| Compound | Symmetry | System | Method | Remark | Result |
|---|---|---|---|---|---|
| interstitial H in amorphous In-Ga-Sn-Zn oxide (In:Ga:Sn:Zn = 2:1:1:2) | - | mean over samples | HSE06 (relaxed in HSE06) | a learned potential made the glass; not checked against measurements; the RPA puts such levels lower in energy | (+1/-1) transition level below the conduction band minimum (most stable site for each charge state, hydride only for charge -1) -1.07 eV |
| O$_2$ interstitial in amorphous In-Ga oxide with a cation ratio of In:Ga = 1:5 | - | adjacent to a void, where the 0 charge state is a spin-triplet O$_2$ molecule with one O coordinated to In at 2.55 Å and the other to no cation | hybrid DFT (HSE06) | a learned potential made the glass; not checked against measurements, and a related check on crystals missed; one site in one model | E$_{CBM}$ - E(-1/-2) 0.74 eV |
| ordered Sc$_{0.125}$Al$_{0.875}$N | Cm | $\mathrm{Ta_{Sc}}$, alloy with ordered site occupancies | hybrid DFT (HSE06) | spin-orbit coupling matters here, and is left out; less sure for a partly filled d or f shell; the host's gap may be too narrow | E$_{CBM}$ - E(0/-1) 0.20 eV |
| H-occupied O vacancy in amorphous In-Sn oxide with In:Sn = 5:1 | - | site-averaged value | hybrid DFT (HSE06) | a learned potential made the glass; not checked against measurements; the RPA puts such levels lower in energy; some of its traps are shallow in r2SCAN, and may ionise in a larger cell; leaves out sites that trap nothing; at some sites another trap is over 1 eV lower | E$_{CBM}$ - E(+1/-1) -1.24 eV; E$_C$ − ε(+1/-1) after any downhill hop in each charge state -1.44 eV |